Calculated properties

crystal & space group & theory & remark & result \\
\hline
Cs3SmP2O8 & No. 164 & r2SCAN & - & volume 18.2 Å³ per atom \\
SnTi3C & No. 63 & r2SCAN & - & mean Bader charge (Ti) 1.25 e; mean Bader charge (Sn) -1.51 e; mean Bader charge (C) -2.22 e \\
MgNiZn11 & C2/m & r2SCAN & - & elastic constant (C44) 49.5 GPa; elastic constant (C55) 29.3 GPa; elastic constant (C66) 5.6 GPa; elastic constant (C15) -6.3 GPa; elastic constant (C25) -3.1 GPa; elastic constant (C35) 9.3 GPa \\
Ir2NiNb & No. 123 & r2SCAN & - & mean Bader basin volume (Nb) 11.3 Å³; mean Bader basin volume (Ni) 10.8 Å³; mean Bader basin volume (Ir) 17.1 Å³ \\
K2USnO6 & Fm-3m & r2SCAN & - & energy above hull 0.0 meV/atom; cohesive energy 5.31 eV/atom; density 6.16 g/cm³; formation energy with spin-orbit coupling -2.583 eV/atom \\
Co21W2B6 & No. 225 & r2SCAN & - & absorption of a small sphere in water (400 to 700 nm) 12 μm²/μm³; absorption of a small sphere in water (700 to 1350 nm) 3.7 μm²/μm³ \\
TaNaN2 & No. 166 & r2SCAN+SOC & - & valence spin splitting 0.00 meV; valence spin splitting coefficient α 0.00 eV Å; conduction spin splitting 0.00 meV; conduction spin splitting coefficient α 0.00 eV Å \\
Rh4MnLa2Ge3 & No. 115 & r2SCAN & metallic, and in good metals electrons carry most of the heat & bulk over shear modulus 3.24; longitudinal sound speed 4.69 km/s; transverse sound speed 2.19 km/s; mean sound speed 2.47 km/s; Debye temperature 278 K; minimum lattice thermal conductivity 0.72 W/(m K) \\
AlBiSr2Te5 & No. 36 & r2SCAN+rVV10 & - & elastic constant (C44) 13.9 GPa; elastic constant (C55) 32.3 GPa; elastic constant (C66) 18.5 GPa \\
TiPd2Cu & P4/mmm & r2SCAN & - & volume 14.3 Å³ per atom \\
Au2Mg5 & No. 15 & r2SCAN & - & width of hyperbolic range 0.00 eV; mean interband ε2 from 800 to 2500 nm 67 \\
IrRh3Ba2Ge4 & No. 115 & r2SCAN & - & colour CIELAB (L*) 72; colour CIELAB (a*) 4; colour CIELAB (b*) 2; colour CIELAB (C*) 5 \\
BiCaKCl6 & No. 163 & r2SCAN+rVV10 & - & electron density of states mass 2.8 m_e; effective density of conduction states at 300 K 1.2e+20 per cm³; distance to the next conduction band 0.00 eV; hole mass 20 m_e; hole density of states mass 20 m_e; effective density of valence states at 300 K 2.3e+21 per cm³ \\
NpSc3Cs3Se8 & No. 166 & r2SCAN+rVV10 & - & electron mass (in the ab plane) 2.9 m_e \\
Ca3BrCl5 & No. 65 & r2SCAN+rVV10 & - & electron density of states mass 0.93 m_e; effective density of conduction states at 300 K 2.2e+19 per cm³; distance to the next conduction band 0.08 eV; hole mass 5.0 m_e; hole density of states mass 3.4 m_e; effective density of valence states at 300 K 1.5e+20 per cm³ \\
MnNi2 & Cmcm & r2SCAN & - & interband ε2 (3 eV) 17; interband ε2 (5 eV) 7.0 \\